DFT results

formula & symmetry & case & functional & calculated smallest direct gap [eV] \\
\hline
CdZnSeTe & P3m1 & (0001) in-plane biaxial strain of -3% & DFT-r2SCAN & 0.522 \\